{"formula": "hexagonal boron tribromide", "sg": "P6₃/m, no. 176", "case": "P = 4 GPa", "xc": "r²SCAN+D3(BJ)", "lowest Γ-point phonon frequency excluding acoustic modes (imaginary reported as negative) [cm^-1]": 53.71}
{"formula": "orthorhombic In₄BSb₅", "sg": "Imm2, no. 44", "case": "(001) in-plane biaxial strain of -0.5%", "xc": "PET-OMAD-S (machine-learned potential)", "lowest Γ-point phonon frequency excluding acoustic modes (imaginary reported as negative) [cm^-1]": 30.70}
{"formula": "trigonal Al₂BP₂As", "sg": "P3m1, no. 156", "case": "(10-10) in-plane biaxial strain of -0.5%", "xc": "DFT-PBEsol", "lowest Γ-point phonon frequency excluding acoustic modes (imaginary reported as negative) [cm^-1]": 84.48, "average lattice thermal conductivity at 300 K [W m⁻¹ K⁻¹]": 39.95, "phonon thermal conductivity perpendicular to the c-axis at 300 K [W m⁻¹ K⁻¹]": 43.89, "c-axis κ_lat at 300 K [W m⁻¹ K⁻¹]": 32.08, "Tr(κ_L)/3 at 300 K with zero isotopic mass variance [W m⁻¹ K⁻¹]": 40.20}
{"formula": "trigonal arsenic triselenide", "sg": "P-3m1, no. 164", "xc": "r²SCAN+D3(BJ)", "lowest Γ-point phonon frequency excluding acoustic modes (imaginary reported as negative) [cm^-1]": 43.28}